PBEsol run on trigonal GaAl2N3 (P3m1), ε_biax = +1% in the (0001) plane, all other strains zero finished: mean electron mass = 0.27 m_e
PBEsol run on PdSeO4 (C2/c), +3.6% shear strain between [100] and [010] (remark: doubtful) finished: mean electron mass = 2.68 m_e
PBE run on cubic ZrPtGe (F-43m) finished: mean electron mass = 1.13 m_e
PBE run on rhombohedral ordered Ge0.1Si0.9 (R3m), +1% strain applied along the [1-100] axis (remark: doubtful: the k-points may have missed a band edge, or a crossing of bands) finished: mean electron mass = 0.28 m_e
PBE run on tetragonal LiMg6AlO8 (P4/mmm) finished: mean electron mass = 0.37 m_e
LDA run on trigonal ordered In0.75Al0.25P0.75As0.25 (P3m1), uniaxial strain ∥ [0001]: +1.5%, transverse dimensions constant (remark: doubtful: the gap is so narrow that the bands may be inverted) finished: mean electron mass = 0.04 m_e
r2SCAN run on YAl3InN5 (Imm2) finished: mean electron mass = 0.47 m_e
PBE run on defect chalcopyrite ZnGa2Se4 (I-4), (001) plane strained biaxially by +2% finished: mean electron mass = 0.14 m_e